tetragonal AuCuSi$_{2}$Sr(100) (I$\bar{4}$m2), 6.4 Å film by vdW-DF3-opt2 -> workfunction 4.07 eV
orthorhombic C$_{5}$Mo$_{2}$Si$_{3}$(010) (Imm2), 7.6 Å film by HSE12s -> workfunction 5.12 eV
Pb3SeTe2 (Immm), (001) surface, 6.7 Å film by r²SCAN -> workfunction 4.67 eV
tetragonal Co$_{3}$Ni$_{3}$Pd(100) (I4mm), 3.8 Å film by r²SCAN -> workfunction 4.30 eV
cubic BiNiSe(001) (P2$_{1}$3), 12.3 Å film by LDA -> workfunction 4.61 eV
tetragonal Te$_{4}$Ti$_{5}$(101) (I4/m), 13.8 Å film by PBEsol -> workfunction 3.65 eV
monoclinic K$_{3}$Sb$_{2}$(110) (C2/c), 19.3 Å film by r2SCAN+rVV10 -> workfunction 1.92 eV
Cr$_{2}$MnO$_{8}$, Mn$_{\mathrm{Cr}}^{0}$ defect in a sheet, 33-atom cell by PBEsol (remark: doubtful) -> workfunction 7.35 eV